Simulation summary

Crystal, Symmetry, System, Functional, Remark, Result
Ti₄W₅, "I4/mmm, No. 139", -, r²SCAN, -, density of states within about 0.2 eV of the Fermi level 1.180 states/eV per atom; shear modulus (Hill average) 60.93 GPa; Young's modulus (Hill average) 166.1 GPa; elastic constant C11 290.4 GPa; elastic constant C12 158.2 GPa; elastic constant C13 148.1 GPa
CaIrInSn, Cmc21, at 2 GPa, PBEsol, -, density of states within about 0.2 eV of the Fermi level 0.446 states/eV per atom; shear modulus (Hill average) 42.47 GPa; Young's modulus (Hill average) 110.7 GPa; Poisson's ratio (Hill average) 0.304; longitudinal speed of sound in a polycrystal 4.075 km/s; transverse speed of sound in a polycrystal 2.164 km/s
Ti₂Nb₂C₃, "C2/m, No. 12", -, r²SCAN, -, density of states within about 0.2 eV of the Fermi level 0.355 states/eV per atom
RuAg₂Cu₃, "P3m1, No. 156", -, TPSS, -, density of states within about 0.2 eV of the Fermi level 0.576 states/eV per atom; largest spin moment on one atom 0.743 μB
RuGaCl₆, "R3̄, No. 148", -, WC, -, density of states within about 0.2 eV of the Fermi level 0.606 states/eV per atom; spin polarisation near the Fermi level -53.89 %; largest spin moment on one atom 0.585 μB
NbMoPt₆, "P4/mmm, No. 123", (001) plane strained biaxially by -1%, r²SCAN, -, density of states within about 0.2 eV of the Fermi level 0.693 states/eV per atom; spin polarisation near the Fermi level 71.95 %; largest spin moment on one atom 1.880 μB
Na₂AgPd₃Al₄, "P4̄m2, No. 115", -, r²SCAN, -, density of states within about 0.2 eV of the Fermi level 0.361 states/eV per atom
CeIrAl4Sn2, P4/mmm, -, r²SCAN, "doubtful: the average over energy may be far from the value at the Fermi level itself, and can even change the other way", density of states within about 0.2 eV of the Fermi level 0.672 states/eV per atom
Sn₃S₄Te₂, "P3m1, No. 156", -, LDA, -, density of states within about 0.2 eV of the Fermi level 0.264 states/eV per atom
HfV₂C₂, "R3̄m, No. 166", "uniaxial ε_[112̄0] = +3%, ε⊥ = 0", r²SCAN, -, "density of states within about 0.2 eV of the Fermi level 0.404 states/eV per atom; energy relative to the unstrained cell 13.41 meV/atom; uniaxial stress, positive in tension 12.01 GPa"
TaCo₄Al₅, "P4/mmm, No. 123", (001) plane strained biaxially by +1%, r²SCAN, -, "density of states within about 0.2 eV of the Fermi level 0.443 states/eV per atom; energy relative to the unstrained cell 2.700 meV/atom; mean in-plane stress, positive in tension 3.318 GPa"
VCr₇, "I4/mmm, No. 139", under 6 GPa, PBEsol, -, density of states within about 0.2 eV of the Fermi level 0.589 states/eV per atom; shear modulus (Hill average) 133.0 GPa; Young's modulus (Hill average) 347.1 GPa; elastic constant C11 464.1 GPa; elastic constant C12 262.6 GPa; elastic constant C13 166.0 GPa